Simulation summary

A (111)-oriented surface of Rh3Ni in Pm-3m, No. 221 (film thickness 8.6 Å) was studied in DFT-PBEsol, where its mean density of states in a window of roughly ±0.2 eV centred on E_F equals 1.554 states/eV per atom, its spin polarisation of the electronic states near the Fermi level equals -9.66 % and its maximum atom-resolved spin moment equals 0.903 μ_B. Pb substituting for Si in Pd5Si in Cmcm (1 in 6) was studied in DFT-r2SCAN, where its substitution energy E_sub equals 2.15 eV. A (11-20)-oriented surface of Ag3Cu in P-6m2, No. 187 (film thickness 4.2 Å) was studied in DFT (LDA) (remark: doubtful), where its E_vac − E_F equals 4.78 eV. Cs4Al4AsTe7 in P1 (far pair) was studied in r²SCAN+D3(BJ)-ATM, where its total spin magnetic moment of the cell equals 2 μ_B and its maximum atom-resolved spin moment equals 0.406 μ_B. Measurements on Ca3N2 (hexagonal) find a density of 2.62 g/cm³. Within DFT-r2SCAN, Ca3N2 in C2/m is found to have a unit-cell edge length a of 14.87 angstrom, a unit cell dimension b of 3.777 angstrom, a unit cell dimension c of 9.299 angstrom, a density of 2.876 g/cm3, a mean distance to the closest neighbouring atom of 2.380 angstrom and a conventional-cell β of 100.5 °. Bi_Ca in kutnohorite CaMnC2O6 (substituted fraction x = 1/4) was studied in HSEsol, where its calculated largest spacing between adjacent energy levels near the Fermi level equals 2.777 eV, its calculated ε(lowest unoccupied) − ε(highest occupied) equals 0.702 eV, its total spin magnetic moment of the cell equals 19 μ_B and its maximum atom-resolved spin moment equals 4.607 μ_B. Within mTASK, CdCl2-type CoCl2 is found to have a net magnetization of 1.00 μB/atom. Within DFT-r2SCAN, a (11-20)-oriented surface of TiNbMo in P3m1, No. 156 (film thickness 11.2 Å) is found to have a surface energy of 2.35 J m⁻². BaH4O2Br2 in C2/c was studied in DFT (LDA), where its volume per atom equals 14.4 Å³/atom. Within DFT-PBEsol, Nb2V3Ru in Cmmm, No. 65 is found to have an E_form of -0.13 eV per atom. Within SevenNet-l3i5 (machine-learned potential), ordered Y3As0.5Sb1.5Bi in C2, No. 5 is found to have a bulk modulus K of 59 GPa. A (11-20)-oriented surface of CaZn in R-3m, No. 166 (film thickness 10.9 Å) was studied in DFT-HSE06, where its calculated band gap E_g equals 0.00 eV. Within DFT (LDA), a (010)-oriented surface of CdSnZnO3 in P2_1/m, No. 11 (film thickness 8.8 Å) (remark: doubtful: it includes the strain energy of another functional's geometry) is found to have a surface energy of 0.90 J m⁻². Within DFT-r2SCAN, Hg_In (site 1 of 2) in PtPd12In3 in P4/mmm, No. 123 (substituted fraction x = 1/6) is found to have a mean density of states in a window of roughly ±0.4 eV centred on E_F of 0.925 states/eV per atom. A (11-20)-oriented surface of Ca4La in R-3m, No. 166 (film thickness 3.8 Å) was studied in DFT-PBEsol, where its mean density of states in a window of roughly ±0.2 eV centred on E_F equals 1.833 states/eV per atom. Within DFT-r2SCAN, Al_Zn (3-fold site) in Ca3RhZn3 in P-1, No. 2 (substituted fraction x = 1/12) is found to have a substitution energy E_sub of -0.56 eV.